Task: estimate the HSEsol result for Cu4SiCO6 [C2] (at 8 GPa).
Answer: theoretical smallest direct gap 3.043 eV

Task: estimate the SevenNet-0 (machine-learned potential) result for the zirconium vanadium ruthenium silicide Zr2VRu3Si3 [Amm2] ((001) in-plane biaxial strain of +1%).
Answer: volume 15 Å³/atom

Q: What does PET-OMat-S (machine-learned potential) give for La6AlSn [P4/mmm]?
A: The lowest optical phonon at the zone centre (negative if imaginary) is 37.53 cm⁻¹.

Task: estimate the SCAN result for MnCu7Bi4 intermetallic [Amm2].
Answer: density of states within about 0.4 eV of the Fermi level 0.379 states/eV per atom, spin polarisation near the Fermi level -12.73 % and largest spin moment on one atom 3.848 μB

Task: estimate the DFT-PBEsol result for cubic perovskite PbSnO3 [Pm-3m] (+2% uniaxial strain along [001], other dimensions held).
Answer: mean electron mass 0.23 m_e

Q: What does DFT-HSE06 give for a sheet of ZrTiS6 (+1.5% biaxial strain in its plane) (remark: doubtful)?
A: The ionization energy is 6.4 eV.

Task: estimate the DFT-r2SCAN result for the hafnium titanium niobium nitride HfTi3NbN5 [R3m] (remark: doubtful: it includes the strain energy of another functional's geometry).
Answer: energy of formation -1.8 eV/atom

Q: What does r2SCAN+D3(BJ) give for the lithium zinc aluminum fluoride LiZnAlF6 [P312] (remark: doubtful: it includes the strain energy of another functional's geometry)?
A: The energy of formation is -3.3 eV/atom.